Calculated properties

crystal & space group & functional & result & experiment \\
\hline
Ge1 Mn4 P3 Sr2 & P4/mmm, #123 & r²SCAN & D$_{calc}$ 4.70 g/cm3; cohesive energy of the solid 3.91 eV atom⁻¹; DOS at the Fermi level 0.15 per eV per atom & - \\
Eu1 Lu2 Pt2 & Cmmm, #65 & r²SCAN & ΔE$_{f}$ -1.03 eV atom⁻¹ & - \\
Si & I4/mcm, #140 & r²SCAN & calculated min. direct gap 0.92 eV & Si (diamond structure, Fd-3m): smallest direct gap = 3.35 eV (at Gamma point) \\
B6 Sc1 Ta2 & P6/mmm, #191 & PBE & net spin moment 0.00 μB per atom & - \\